Computed values

biaxially strained (−1.5%) clean Si(001)-(2×1), neutral Te atom on Si's site, 2.29 nm² surface cell by r²SCAN+rVV10 → mean Te–host bond length d_avg at a site in the second atomic layer 2.63 Å, mean Te–host bond length at a layer-3 site between the dimer rows 2.66 Å, mean distance from tellurium in the sixth atomic layer to its bonded host neighbours 2.61 Å, ⟨d(Te–host)⟩, layer 9 2.62 Å